DFT results

formula & space group & case & theory & remark & hole mass (harmonic mean over directions) [m_e] \\
\hline
ScInGa2O6 & R3, no. 146 & +0.75% biaxial strain in the (0001) plane & GGA-PBE & doubtful & 2.124 \\